DFT results

Calculations on the reaction of the [Cu(H2O)4]⁺ cation with the C7H3NO4²⁻ dianion in water to produce [Cu(C7H3NO4)(H2O)]⁻ plus 3 H2O (ligand, in any protonation state: dipicolinate) with PBE0-D3(BJ)/SMD//B3LYP-D4 with no outer waters (remark: the same calculation in ωB97M-V/SMD missed its lab check; the method's mean absolute error on like measurements is 10.0 log units) yield a log K for binding at 25 °C of 14.6.